Computed values

Calculations on Mg₂CuAs₂O₈(001) (P1̄, #2) (12.4 Å film) with r2SCAN yield a surface energy of 0.53 J/m2. Calculations on Ni₃Au₂In₂(0001) (R3̄m, #166) (20.0 Å film) with WC (remark: doubtful: it includes the strain energy of another functional's geometry) yield a surface energy of 1.45 J/m2. With r2SCAN, we obtain for YRhBi₂(100) (P4/nmm, #129) (6.8 Å film) a surface energy of 0.73 J/m2. With MACE-MPA-0 (machine-learned potential), we obtain for LaYbO₃(100) (Pnma, #62) (12.0 Å film) a surface energy of 0.71 J/m2. Calculations on BeZnS₂(010) (Pmc2₁, #26) (18.8 Å film) with PBEsol yield a surface energy of 0.58 J/m2. With r2SCAN, we obtain for PdCrO₄(100) (I4₁md, #109) (9.5 Å film) a surface energy of 0.87 J/m2. With PBEsol, we obtain for W₄Mo₄Cr(010) (Fmmm, #69) (14.0 Å film) a surface energy of 3.56 J/m2. Calculations on the (110) surface of TiMo8 (I4/mmm) (13.3 Å film) with vdW-DF3-opt1 (remark: doubtful: it includes the strain energy of another functional's geometry) yield a surface energy of 3.10 J/m2.